DFT results

* TaMoAu in Cmmm: DFT (PBEsol) (remark: doubtful: the cell and its end members may not have kept one structure) ΔE<sub>mix</sub> vs. Fmmm Ta<sub>2</sub>Au and Fmmm Mo<sub>2</sub>Au -83.43 meV/atom